DFT results

According to r2SCAN+rVV10, Hf3TeBr7 in Cm has an electron occupation of the 5d subshell per hafnium atom of 2.8, an electron occupation of the 5s subshell per tellurium atom of 1.8, a VBM-referenced center of mass of the occupied Te 5s partial DOS of -11.06 eV, an electron occupation of the 5p subshell per tellurium atom of 4.3, a VBM-referenced center of mass of the occupied Te 5p partial DOS of -2.50 eV and an electron occupation of the 4p subshell per bromine atom of 5.3.

At the r2SCAN level, Au7SnSr2 in P-4m2 shows an electron occupation of the 5d subshell per gold atom of 9.8, a gold 5d band centre (filled states only, Fermi level at zero) of -4.42 eV, an electron occupation of the 5s subshell per tin atom of 1.7, a tin 5s band centre (filled states only, Fermi level at zero) of -7.18 eV, an electron occupation of the 5p subshell per tin atom of 3.0 and a tin 5p band centre (filled states only, Fermi level at zero) of -3.30 eV.

According to r2SCAN+U, Cs2Pu2O7 in C2/m has an electron occupation of the 2p subshell per oxygen atom of 4.5 and a VBM-referenced center of mass of the occupied O 2p partial DOS of -2.73 eV.

According to r2SCAN, InSn2Y2 in P4/mbm has an electron occupation of the 4d subshell per yttrium atom of 2.1, an yttrium 4d band centre (filled states only, Fermi level at zero) of -2.24 eV, an electron occupation of the 5s subshell per indium atom of 1.2, an indium 5s band centre (filled states only, Fermi level at zero) of -5.41 eV, an electron occupation of the 5p subshell per indium atom of 2.1 and an indium 5p band centre (filled states only, Fermi level at zero) of -3.14 eV.

According to r2SCAN, SrTcO3 in Pnma has an electron occupation of the 4d subshell per technetium atom of 4.8, a VBM-referenced center of mass of the occupied Tc 4d partial DOS of -3.84 eV, an electron occupation of the 2p subshell per oxygen atom of 5.1 and a VBM-referenced center of mass of the occupied O 2p partial DOS of -4.18 eV.

At the r2SCAN+rVV10 level, (C4H4N2)(C6H2O4Cl2) in P-1 shows an electron occupation of the 2p subshell per carbon atom of 2.3, a VBM-referenced center of mass of the occupied C 2p partial DOS of -5.71 eV, an electron occupation of the 1s subshell per hydrogen atom of 0.6, a VBM-referenced center of mass of the occupied H 1s partial DOS of -6.71 eV, an electron occupation of the 2p subshell per oxygen atom of 4.6 and a VBM-referenced center of mass of the occupied O 2p partial DOS of -4.37 eV.

According to r2SCAN, CrRh4Ge2 in R-3m has an electron occupation of the 3d subshell per chromium atom of 4.9, a chromium 3d band centre (filled states only, Fermi level at zero) of -2.46 eV, an electron occupation of the 4d subshell per rhodium atom of 8.4, a rhodium 4d band centre (filled states only, Fermi level at zero) of -3.00 eV, an electron occupation of the 4s subshell per germanium atom of 1.4 and a germanium 4s band centre (filled states only, Fermi level at zero) of -9.72 eV.

According to r2SCAN, Ni8Si2As in Immm has an electron occupation of the 4p subshell per arsenic atom of 3.8 and an arsenic 4p band centre (filled states only, Fermi level at zero) of -5.75 eV.

At the r2SCAN level, Au2MgSr2 in C2/m shows an electron occupation of the 5d subshell per gold atom of 9.9 and a gold 5d band centre (filled states only, Fermi level at zero) of -4.83 eV.

According to r2SCAN, CuHf3Zn2 in P4/mmm has an electron occupation of the 5d subshell per hafnium atom of 3.4, a hafnium 5d band centre (filled states only, Fermi level at zero) of -2.02 eV, an electron occupation of the 3d subshell per copper atom of 9.6, a copper 3d band centre (filled states only, Fermi level at zero) of -3.44 eV, an electron occupation of the 3d subshell per zinc atom of 9.9 and a zinc 3d band centre (filled states only, Fermi level at zero) of -7.40 eV.

According to r2SCAN+rVV10, C2H20GaNO14S2 in P21 has an electron occupation of the 2p subshell per nitrogen atom of 3.5, a VBM-referenced center of mass of the occupied N 2p partial DOS of -6.44 eV, an electron occupation of the 1s subshell per hydrogen atom of 0.5, a VBM-referenced center of mass of the occupied H 1s partial DOS of -6.05 eV, an electron occupation of the 4s subshell per gallium atom of 0.5 and a VBM-referenced center of mass of the occupied Ga 4s partial DOS of -7.71 eV.

According to r2SCAN+U, F7O5V4 in P1 has an electron occupation of the 3d subshell per vanadium atom of 2.8, a VBM-referenced center of mass of the occupied V 3d partial DOS of -4.01 eV, an electron occupation of the 2p subshell per oxygen atom of 4.6, a VBM-referenced center of mass of the occupied O 2p partial DOS of -3.81 eV, an electron occupation of the 2p subshell per fluorine atom of 5.6 and a VBM-referenced center of mass of the occupied F 2p partial DOS of -4.68 eV.